Computed values

When a Cd atom occupying a C lattice site in 3C-SiC (+1 charge state with 3 unpaired e⁻, excluding scattering by free carriers) is calculated with r²SCAN + T-matrix and Boltzmann transport (remark: this method missed its lab check on dopants that give free carriers; the defect's scattering is probably a little low; leaves out scattering by the defect's spin or reorientation; may not be converged in the phonon mesh), the threshold defect concentration (10% decrease in lattice thermal conductivity κ_lat, 300 K) is 3.6e+18 cm^-3 and the threshold defect concentration (50% decrease in lattice thermal conductivity κ_lat, 300 K) is 4.9e+19 cm^-3.